When the reaction Ru(CH2CHCH2)2(cod)* → Ru(CH2CHCH2)2* + cod* on Ru(0001) (cod: 1,5-cyclooctadiene) is calculated with harmonic transition-state theory on rev-vdW-DF2 (remark: this method missed its lab check on barriers; it probably has a faster way to split; only an estimate, as no saddle converged), the log10 of the forward rate constant in s⁻¹ at 200 °C is -1.1, the log10 of the forward rate constant in s⁻¹ at 300 °C is 1.6, the log10 of the forward rate constant in s⁻¹ at 400 °C is 3.6, the log10 kb (s⁻¹ per site, unit coverages) at 300 °C is -23.0 and the log₁₀ of the surface reaction probability per collision from the gas phase at 300 °C is -2.6.
We ran rev-vdW-DF2 on Ru in place of one Ni atom in the top plane of the ferromagnetic Ni(111) surface and found that its vertical position of Ru above the clean surface's outermost atoms is 0.05 Å, its off-site displacement of Ru is 0.05 Å, its d_min(Ru–Ni) is 2.48 Å, its Bader charge of the ruthenium atom is -0.05 e, its change in the slab's magnetic moment is 0.5 μB and its maximal displacement magnitude among host atoms is 0.03 Å.
When Y on Ge's site in diamond-cubic Ge (Fd-3m) (charge -1, Y relaxed off the site, no free-carrier scattering) is calculated with HSE06 (partly with r²SCAN force constants) + T-matrix and Boltzmann transport (remark: the same calculation in r2SCAN missed its lab check on dopants that give free carriers; from a small supercell, whose images affect the defect strongly; rough, as an atom is too loosely held to be harmonic), the defect concentration nd that lowers κL by 10% at room temperature is 2.1e+18 cm^-3 and the defect concentration nd that lowers κL by 50% at room temperature is 4.2e+19 cm^-3.
When Na in an interstitial position in O₄SiZr (#141) is calculated with DD-RSH-CAM (remark: this charge state isn't settled), the nearest-neighbour Na–O distance, charge state -1 is 2.03 Å.
We ran LAK on r²SCAN geometries on a Ga atom (bonded to 4 O at 1.79 to 1.87 Å) in amorphous oxide with a metal composition of In:Ga:Zn = 1:4:1 (pristine structure from quench run 2) (remark: such values missed their lab check; a learned potential made the glass; the sign means little, as η is near 1) and found that its NQCC C_Q for Ga-71 is -15.3 MHz.
When Sn on In's site next to a vacancy of In in InGaZnO4 (P2/m) (Ga and Zn ordered in rows, charge -2, on the In site with 6 O at 2.15 to 2.21 Å and the In site with 6 O at 2.17 to 2.23 Å, atom: O with 1 Zn at 1.88 Å and 2 In at 2.06 Å, 2.4 Å from the defect) is calculated with PBEsol ΔSCF on r²SCAN geometries (remark: such values missed their lab check), the O 1s binding energy shift with respect to the corresponding site in the pristine bulk is -1.49 eV and the ΔEB(O 1s) relative to the perfect-crystal O site average is -1.73 eV.
When (Ca, Ti)-codoped w-AlN with Ca on 16.7% and Ti on 16.7% of cation sites ((0001) monodomain film, in-plane biaxial strain -3%, a single quasi-random Al₃₂Ca₈Ti₈N₄₈ configuration) is calculated with DFT (LDA) (remark: not checked against measurements), the C11 is 306 GPa, the C12 is 157 GPa, the C13 is 130 GPa, the C33 is 297 GPa and the C44 is 64 GPa.
We ran r²SCAN+rVV10//rev-vdW-DF2 on the reaction MoCl* → Mo* + Cl* on Mo/N-terminated β-Mo2N(001) (remark: this method puts whole depositions too far uphill) and found that its ΔrE for separately adsorbed species is 0.54 eV.